With DFT (LDA), we obtain for LiNa3H4S4 (No. 1) (remark: doubtful: it includes the strain energy of another functional's geometry) a formation enthalpy of -0.78 eV per atom.
Calculations on AgRu2W (No. 40) with r2SCAN+SOC yield a formation enthalpy of 0.36 eV per atom.
Calculations on HgLiKF6 (No. 149) with DFT-PBEsol yield a formation enthalpy of -1.79 eV per atom.
With DFT-PBEsol, we obtain for NaCsSe (No. 187) a formation enthalpy of -1.03 eV per atom.